{"compound": "tetragonal Ni6GeTe2", "space_group": "I4mm, #107", "method": "DFT-HSE06", "DOS within ~0.2 eV of E_F [states/eV per atom]": 0.414}